Simulation summary

With DFT-PBE, we obtain for DyFe6Ga6 (#71) a unit-cell parameter a of 5.026 angstrom, a length of lattice vector b of 8.506 angstrom and a unit cell dimension c of 8.654 angstrom.
Calculations on LuSnPBr (#160) with rVV10 yield a unit-cell parameter a of 3.873 angstrom, a unit cell dimension c of 25.90 angstrom, a density of 5.989 g/cc and an average nearest-neighbor distance ⟨d_NN⟩ of 2.810 angstrom.
Calculations on PbSnS2 (#8) (-3% isotropic strain within the (010) plane) with DFT-PBEsol yield a unit-cell parameter a of 20.74 angstrom, a length of lattice vector b of 4.220 angstrom, a unit cell dimension c of 6.920 angstrom, a density of 6.805 g/cc, an average nearest-neighbor distance ⟨d_NN⟩ of 2.805 angstrom and a shortest Sn–neighbor distance in the first coordination shell of 2.768 angstrom. In experiments on unstrained PbSnS2 (teallite, Pnma), the density is 6.36 g/cm³ (measured specific gravity).
Calculations on ordered In0.5Al0.5N (#156) (P = 20 GPa) with DFT-PBEsol yield a unit-cell parameter a of 3.186 angstrom, a unit cell dimension c of 5.307 angstrom, a density of 6.043 g/cc, an average nearest-neighbor distance ⟨d_NN⟩ of 1.892 angstrom, a shortest In–neighbor distance in the first coordination shell of 2.038 angstrom and a maximum first-shell In–neighbour separation r_max of 2.099 angstrom.
Calculations on ordered MnS0.5Se0.5 (#166) with DFT-PBEsol yield a unit-cell parameter a of 3.654 angstrom, a unit cell dimension c of 17.73 angstrom, a density of 5.370 g/cc and an average nearest-neighbor distance ⟨d_NN⟩ of 2.538 angstrom.
Calculations on Ru2CoIrSi8 (#160) (P = 3 GPa) with DFT-PBEsol yield a unit-cell parameter a of 3.771 angstrom, a unit cell dimension c of 41.14 angstrom, a density of 6.666 g/cc, an average nearest-neighbor distance ⟨d_NN⟩ of 2.362 angstrom, a shortest Co–neighbor distance in the first coordination shell of 2.234 angstrom and a maximum first-shell Co–neighbour separation r_max of 2.325 angstrom.
With DFT-PBE, we obtain for Ba2Zr2N3F3 (#99) a unit-cell parameter a of 4.310 angstrom, a unit cell dimension c of 9.453 angstrom, a density of 5.259 g/cc, an average nearest-neighbor distance ⟨d_NN⟩ of 2.259 angstrom, a shortest N–neighbor distance in the first coordination shell of 1.909 angstrom and a maximum first-shell N–neighbour separation r_max of 2.181 angstrom.
Calculations on CsCl-type rubidium iodide (#221) with DFT-PBEsol yield a unit-cell parameter a of 4.352 angstrom, a density of 4.278 g/cc, an average nearest-neighbor distance ⟨d_NN⟩ of 3.769 angstrom, a shortest Rb–neighbor distance in the first coordination shell of 3.769 angstrom and a maximum first-shell Rb–neighbour separation r_max of 3.769 angstrom. Measurements on RbI (NaCl type, Fm-3m) find a density of 3.55 g/cm³.
With DFT-PBEsol, we obtain for TaVS5 (#6) a unit-cell parameter a of 4.592 angstrom, a length of lattice vector b of 4.146 angstrom, a unit cell dimension c of 7.342 angstrom, a density of 4.661 g/cc, an average nearest-neighbor distance ⟨d_NN⟩ of 2.282 angstrom and a β (conventional cell) of 91.51 °.
With DFT-PBEsol, we obtain for AgCu3As4S4 (#6) (-2% isotropic strain within the (001) plane) a unit-cell parameter a of 5.384 angstrom, a length of lattice vector b of 3.718 angstrom, a unit cell dimension c of 11.64 angstrom, a density of 5.176 g/cc, an average nearest-neighbor distance ⟨d_NN⟩ of 2.272 angstrom and a shortest Cu–neighbor distance in the first coordination shell of 2.238 angstrom.
Calculations on VMnFe4 (#187) (+1.5% isotropic strain within the (0001) plane) with DFT-PBEsol (remark: doubtful) yield a unit-cell parameter a of 4.666 angstrom, a unit cell dimension c of 7.398 angstrom, a density of 7.838 g/cc, an average nearest-neighbor distance ⟨d_NN⟩ of 2.394 angstrom, a shortest V–neighbor distance in the first coordination shell of 2.646 angstrom and a maximum first-shell V–neighbour separation r_max of 2.838 angstrom.
Calculations on ordered Sn0.4Ge0.6 (#8) (+1.5% isotropic strain within the (001) plane) with DFT-r2SCAN yield a unit-cell parameter a of 14.35 angstrom, a length of lattice vector b of 4.336 angstrom, a unit cell dimension c of 10.44 angstrom, a density of 5.387 g/cc, an average nearest-neighbor distance ⟨d_NN⟩ of 2.550 angstrom and a shortest Ge–neighbor distance in the first coordination shell of 2.474 angstrom.